r2SCAN meta-GGA predicts that BeSO4 (beryllium sulfate) in I-4 has a calculated energy band gap of 7.9 eV. PET-MAD, on structures that it relaxed and DFT didn't gives the (001) surface of LaCoGeN in P4/nmm (remark: on the LaN side of (001), with the saddle 0.04 eV below the gas) an energy barrier for dissociating gaseous H2 on the surface from a machine learning force field (MLFF), with structures optimised by the same model of 0.00 eV. B3LYP gives Si28C3As in I-43m a ΔEf of 0.2 eV atom⁻¹. r²SCANh gives Cd7Si8SbAs4P12 in P1 a calculated energy band gap of 0.0 eV. HSE06 hybrid DFT gives Ag2SnTe2Se in Cmc21 a calculated smallest direct band-gap energy Eg,dir of 0.53 eV and a calculated band gap including spin-orbit coupling of 0.36 eV. r2SCAN meta-GGA gives a (110)-oriented Hf4TaRu5 surface in P4/mmm a work function Φ of 4.5 eV. r2SCAN meta-GGA predicts that the (10-10) surface of Lu3Ni8Al in P63/mmc (no spin) has a surface energy γ of 1.8 J/m². G0W0 with spin-orbit coupling predicts that MgZr2O5 in Cmcm has a calculated energy band gap of 6.9 eV. r²SCAN+rVV10 predicts that the (0001) surface of Ge2Te3 in R-3m has a surface energy γ of 0.2 J/m². HSE06, as a correction to r²SCAN+rVV10 predicts that the (001) surface of Ba2HfS4 in I4/mmm has a HSE06 ionization potential of 4.92 eV and an EA (HSE06, most stable surface) of 3.29 eV. r2SCAN meta-GGA predicts that MgZn7O8 in P3m1 has a net magnetization of 0.0 μB/atom. r2SCAN meta-GGA gives a (201)-oriented Ta2CoB2 surface in P4/mbm (remark: on (201), O next to Ta, H to B and Ta) a r2SCAN H2O* dissociation barrier of 0.45 eV, a r2SCAN transition-state energy for H2O dissociation of -0.636 eV and a r2SCAN dissociative adsorption energy of H2O (adjacent fragments) of -2.10 eV.